Compound & Space group & Case & Method & Remark & Result & measured \\
\hline
La3YO6 & Pm & -1.5% biaxial strain in the (001) plane, other dimensions held & SCAN & - & calculated smallest direct gap 4.395 eV & - \\
cubic perovskite AlLaO$_3$ & - & - & PBE0@PBE & - & calculated band gap 5.8 eV & AlLaO3 (perovskite, R-3c): band gap = 5.6 eV \\
ordered InP$_{0.2}$As$_{0.8}$ & No. 82 & -1% biaxial strain parallel to (001) & r2SCAN0 & - & calculated smallest direct gap 1.454 eV & - \\
ordered Sn$_{0.5}$Si$_{1.5}$GeC & No. 25 & +2.4% biaxial strain parallel to (001) & r2SCAN meta-GGA & - & lattice constant a 3.474 Å; lattice constant b 3.740 Å; lattice constant c 10.26 Å; density 4.637 g/cm³; mean distance to the nearest neighbour 2.141 Å; shortest distance from Si to its first shell of neighbours 1.974 Å & - \\
TaScSr$_2$O$_6$ & No. 15 & +1.5% biaxial strain parallel to (001) & MACE-MPA-0 (machine-learned potential) & - & energy relative to the unstrained cell 4.788 meV/atom; mean in-plane stress, positive in tension 3.629 GPa & - \\
BaCsClBr$_2$ & No. 123 & - & DFT-LDA & - & lowest optical phonon at the zone centre (negative if imaginary) -57.03 cm⁻¹ & - \\
SnTaS$_4$ & No. 10 & - & DFT (PBE) & doubtful: it includes the strain energy of another functional's geometry & formation energy -0.7 eV/atom & - \\
ZnBeO$_2$ & No. 156 & - & DFT (PBE) & - & formation energy -1.9 eV/atom & - \\
GaHO2 & - & sheet & DFT-LDA & - & calculated band gap 2.7 eV & - \\
Ta$_2$PbO$_6$ & No. 62 & ε_[001] = -0.8%, uniaxial & DFT (PBEsol) & - & electron effective mass 1.08 m_e & - \\
CuAl2-type In2Cu & I4/mcm & - & DFT (PBEsol) & - & volume 19 Å³/atom & - \\
WZ AlAs & - & ε_[1$\bar{1}$00] = +1.5%, uniaxial & DFT-LDA & - & lowest optical phonon at the zone centre (negative if imaginary) 67.70 cm⁻¹; mean electronic relative permittivity 9.515; long-wavelength refractive index (mean over directions) 3.085 & unstrained AlAs (F-43m): refractive index = 3.2 (300 K); unstrained AlAs (phase not stated): electronic permittivity = 8.16 (printed as refractive index squared) \\